Computed values

Formula & Case & Functional & Remark & Integrated IR absorption intensity per cell, polarised along the surface normal [km/mol] \\
\hline
otherwise H-covered Si(001)-2×1 & band of the wag of SiH2 bonded to Cl and Sn (one mode per cell) at the reacting site after the step SiH2Cl2(g) → SiH2Cl* + Cl* (at the two atoms of one dimer (bare Si and bare Sn)), 2.4 nm² cell & r2SCAN+rVV10 & not checked against measurements; this method's intensities are noisy on Si and Ge, and weak ones by twofold or more; the product may have lower forms & 130 \\
low-cristobalite SiO2(101) (single-silanol coverage: 4.9 nm⁻²) & band of the torsion of CH3 bonded to N (3 modes per cell) at the reacting site after the step O-H* + HfCp(NMe2)3 → O-Hf(C5H5)(NMe2)2* + HNMe2, 1.6 nm² cell & GGA-PBEsol & not checked against measurements; the product may have lower forms; less sure, as it couples to atoms that were held & 19 \\